DFT results

r²SCAN gives a freestanding 0.48-nm-diameter nanowire oriented along the [100] direction of AlIr (Pm-3m) (4-atom Al2Ir2 repeat unit, axial transport at 300 K) (remark: not checked against measurements; magnetic here, unlike the bulk, perhaps spuriously) a ballistic Landauer conductance of 2.00 G₀, a ballistic conductance normalised to cross-sectional area of 0.864 ×10¹⁵ S/m², a per-area ballistic conductance ratio (G/A)/(G/A)_bulk of 2.68, a conductivity relative to bulk at the same constant relaxation time of 3.43 and a majority-spin fraction of the ballistic conductance of 50 %.

RPBE on rescaled r2SCAN geometries gives a freestanding 1.01-nm-diameter nanowire oriented along the [100] direction of Mo (molybdenum) (Im-3m) (longitudinal transport at 300 K, 16 atoms per period) (remark: not checked against measurements) a Sharvin conductance at a Fermi-level offset of -0.2 eV of 10.0 G₀, a Sharvin conductance at a Fermi-level offset of -0.1 eV of 11.8 G₀, a Sharvin conductance at a Fermi-level offset of +0.1 eV of 13.6 G₀ and a Sharvin conductance at a Fermi-level offset of +0.2 eV of 16.4 G₀.

r²SCAN predicts that a free-standing 0.57 nm diameter [111] nanowire of Ta (Im-3m) (4 atoms per repeat, 300 K, current along the wire) (remark: not checked against measurements; partly reconstructed from the ideal cut; magnetic here, unlike the bulk, perhaps spuriously) has a Sharvin conductance at a Fermi-level offset of -0.2 eV of 4.53 G₀, a Sharvin conductance at a Fermi-level offset of -0.1 eV of 4.47 G₀, a Sharvin conductance at a Fermi-level offset of +0.1 eV of 4.94 G₀ and a Sharvin conductance at a Fermi-level offset of +0.2 eV of 4.89 G₀.

r2SCAN on rescaled PBEsol geometries predicts that a freestanding 0.86-nm-diameter nanowire oriented along the [100] direction of Pt (platinum) (Fm-3m) (longitudinal transport at 300 K, 15 atoms per period) (remark: not checked against measurements) has a ballistic Landauer conductance of 4.63 G₀, a ballistic conductance normalised to cross-sectional area of 0.615 ×10¹⁵ S/m², a per-area ballistic conductance ratio (G/A)/(G/A)_bulk of 0.298, a conductivity relative to bulk at the same constant relaxation time of 0.126 and a majority-spin fraction of the ballistic conductance of 51 %.

RPBE on rescaled r2SCAN geometries predicts that a freestanding 0.46-nm-diameter nanowire oriented along the [010] direction of PtSi (platinum monosilicide) (Pnma) (4-atom Pt2Si2 repeat unit, axial transport at 300 K) (remark: not checked against measurements; the relaxation wasn't fully converged; functionals differ widely on its moments; its moments gain little, and may vanish with more k-points) has a Sharvin conductance at a Fermi-level offset of -0.2 eV of 2.49 G₀, a Sharvin conductance at a Fermi-level offset of -0.1 eV of 2.55 G₀, a Sharvin conductance at a Fermi-level offset of +0.1 eV of 3.29 G₀ and a Sharvin conductance at a Fermi-level offset of +0.2 eV of 3.50 G₀.

PBEsol + non-self-consistent spin-orbit coupling on rescaled r2SCAN geometries predicts that a freestanding 0.58-nm-diameter nanowire oriented along the [010] direction of RhSi (rhodium monosilicide) (Pnma) (6-atom Rh3Si3 repeat unit, axial transport at 300 K) (remark: not checked against measurements) has a ballistic Landauer conductance of 1.99 G₀, a ballistic conductance normalised to cross-sectional area of 0.586 ×10¹⁵ S/m², a per-area ballistic conductance ratio (G/A)/(G/A)_bulk of 1.56 and a conductivity relative to bulk at the same constant relaxation time of 1.02.

r²SCAN gives a freestanding 2.1-nm-diameter nanowire oriented along the [111] direction of Al (aluminium) (Fm-3m) (longitudinal transport at 300 K, 151 atoms per period) (remark: not checked against measurements; the k-mesh may miscount a channel) a Sharvin conductance at a Fermi-level offset of -0.2 eV of 27.3 G₀, a Sharvin conductance at a Fermi-level offset of -0.1 eV of 30.1 G₀, a Sharvin conductance at a Fermi-level offset of +0.1 eV of 30.9 G₀ and a Sharvin conductance at a Fermi-level offset of +0.2 eV of 29.6 G₀.

r²SCAN predicts that a freestanding 0.87-nm-diameter nanowire oriented along the [100] direction of Au (gold) (Fm-3m) (longitudinal transport at 300 K, 14 atoms per period) (remark: not checked against measurements; partly reconstructed from the ideal cut) has a Sharvin conductance at a Fermi-level offset of -0.2 eV of 6.95 G₀, a Sharvin conductance at a Fermi-level offset of -0.1 eV of 7.88 G₀, a Sharvin conductance at a Fermi-level offset of +0.1 eV of 7.60 G₀ and a Sharvin conductance at a Fermi-level offset of +0.2 eV of 3.99 G₀.

PBEsol + non-self-consistent spin-orbit coupling on rescaled r2SCAN geometries predicts that a freestanding 1.56-nm-diameter nanowire oriented along the [0001] direction of MoP (molybdenum monophosphide) (P-6m2) (42-atom Mo21P21 repeat unit, axial transport at 300 K) (remark: not checked against measurements; functionals differ widely on its moments; its moments gain little, and may vanish with more k-points; the k-mesh may miscount a channel; run without spin, though it may be magnetic) has a ballistic Landauer conductance of 13.6 G₀, a ballistic conductance normalised to cross-sectional area of 0.560 ×10¹⁵ S/m², a per-area ballistic conductance ratio (G/A)/(G/A)_bulk of 0.739 and a conductivity relative to bulk at the same constant relaxation time of 0.289.

PBEsol + non-self-consistent spin-orbit coupling on rescaled r2SCAN geometries gives a freestanding 0.94-nm-diameter nanowire oriented along the [111] direction of W (wolfram) (Im-3m) (longitudinal transport at 300 K, 12 atoms per period) (remark: not checked against measurements) a ballistic Landauer conductance of 10.7 G₀, a ballistic conductance normalised to cross-sectional area of 1.20 ×10¹⁵ S/m², a per-area ballistic conductance ratio (G/A)/(G/A)_bulk of 1.38 and a conductivity relative to bulk at the same constant relaxation time of 0.754.

RPBE on rescaled r2SCAN geometries predicts that a freestanding 0.91-nm-diameter nanowire oriented along the [100] direction of NiAl (nickel monoaluminide) (Pm-3m) (16-atom Al8Ni8 repeat unit, axial transport at 300 K) (remark: not checked against measurements; functionals differ widely on its moments) has a Sharvin conductance at a Fermi-level offset of -0.2 eV of 9.59 G₀, a Sharvin conductance at a Fermi-level offset of -0.1 eV of 10.5 G₀, a Sharvin conductance at a Fermi-level offset of +0.1 eV of 9.35 G₀ and a Sharvin conductance at a Fermi-level offset of +0.2 eV of 8.06 G₀.

RPBE on rescaled r2SCAN geometries predicts that a freestanding 1.47-nm-diameter nanowire oriented along the [100] direction of RuAl (ruthenium monoaluminide) (Pm-3m) (38-atom Al19Ru19 repeat unit, axial transport at 300 K) (remark: not checked against measurements; functionals differ widely on its moments; the k-mesh may miscount a channel; another spin state competes) has a ballistic Landauer conductance of 21.0 G₀, a ballistic conductance normalised to cross-sectional area of 0.940 ×10¹⁵ S/m², a per-area ballistic conductance ratio (G/A)/(G/A)_bulk of 0.757, a conductivity relative to bulk at the same constant relaxation time of 0.449 and a majority-spin fraction of the ballistic conductance of 49 %.

PBEsol on rescaled r2SCAN geometries predicts that a free-standing 1.73 nm diameter [100] nanowire of Al3Sc (Pm-3m) (56 atoms per repeat, as Al42Sc14, 300 K, current along the wire) (remark: not checked against measurements) has a Sharvin conductance at a Fermi-level offset of -0.2 eV of 10.6 G₀, a Sharvin conductance at a Fermi-level offset of -0.1 eV of 10.3 G₀, a Sharvin conductance at a Fermi-level offset of +0.1 eV of 9.64 G₀ and a Sharvin conductance at a Fermi-level offset of +0.2 eV of 11.3 G₀.

PBEsol on rescaled r2SCAN geometries predicts that a free-standing 1.23 nm diameter [2-1-10] nanowire of Os (P63/mmc) (23 atoms per repeat, 300 K, current along the wire) (remark: not checked against measurements; functionals differ widely on its moments; its moments gain little, and may vanish with more k-points) has a Sharvin conductance at a Fermi-level offset of -0.2 eV of 21.9 G₀, a Sharvin conductance at a Fermi-level offset of -0.1 eV of 21.2 G₀, a Sharvin conductance at a Fermi-level offset of +0.1 eV of 20.7 G₀ and a Sharvin conductance at a Fermi-level offset of +0.2 eV of 20.0 G₀.

RPBE on rescaled r2SCAN geometries gives a freestanding 0.55-nm-diameter nanowire oriented along the [110] direction of Mo2N (dimolybdenum nitride) (I41/amd) (12-atom Mo8N4 repeat unit, axial transport at 300 K) (remark: not checked against measurements; partly reconstructed from the ideal cut; functionals differ widely on its moments; its moments gain little, and may vanish with more k-points) a Sharvin conductance at a Fermi-level offset of -0.2 eV of 0.821 G₀, a Sharvin conductance at a Fermi-level offset of -0.1 eV of 1.28 G₀, a Sharvin conductance at a Fermi-level offset of +0.1 eV of 1.02 G₀ and a Sharvin conductance at a Fermi-level offset of +0.2 eV of 0.789 G₀.

r²SCAN gives a freestanding 1.68-nm-diameter nanowire oriented along the [100] direction of Cu (copper) (Fm-3m) (longitudinal transport at 300 K, 69 atoms per period) (remark: not checked against measurements; the k-mesh may miscount a channel) a ballistic Landauer conductance of 26.8 G₀, a ballistic conductance normalised to cross-sectional area of 0.940 ×10¹⁵ S/m², a per-area ballistic conductance ratio (G/A)/(G/A)_bulk of 0.850 and a conductivity relative to bulk at the same constant relaxation time of 0.678.